At the MACE-MPA-0 (machine-learned potential) level, BiO$_{2}$ in C2/c, monoclinic (+3% biaxial strain in the (100) plane, other dimensions held) shows an energy difference ΔE with respect to the unstrained lattice of 14.26 meV per atom and an avg. in-plane stress (+ = tension) of 4.436 GPa. According to GGA-PBEsol, Li$_{2}$Ba$_{2}$BiSb in Imma, orthorhombic (+2% biaxial strain in the (001) plane, other dimensions held) has an energy difference ΔE with respect to the unstrained lattice of 5.163 meV per atom and an avg. in-plane stress (+ = tension) of 1.415 GPa. At the r²SCAN level, BaSrNb$_{4}$O$_{12}$ in P2/m, monoclinic shows an average volume per atom of 13.6 Å³/atom. According to PET-OMat-S (machine-learned potential), PdAuIn in Imma, orthorhombic has an average volume per atom of 21.5 Å³/atom. According to HSE, YLuCr$_{2}$O$_{8}$ in I$\bar{4}$m2, tetragonal (spins alternating (001) planes) has a highest spin moment of any atom of 0.994 μ_B. At the r²SCAN level, InAl2C in P63/mmc (at 4 GPa) shows an average volume per atom of 14.2 Å³/atom. At the r²SCAN level, HfScIr$_{2}$ in P4$_{2}$/mmc, tetragonal shows an average volume per atom of 17.1 Å³/atom. According to r²SCAN, In$_{7}$PAs$_{6}$ in R3m, rhombohedral has a calculated direct band gap of 0.174 eV.